Crystal & Space group & Theory & Density [g/cm³] & Energy above competing phases [meV/atom] & Cohesive energy [eV/atom] \\
\hline
BaSbF5 & Pbcm & r2SCAN & 4.78 & -64 & 4.56 \\
KNbSiO$_{5}$ & Imm2, No. 44 & r2SCAN & 3.51 & 45 & 6.12 \\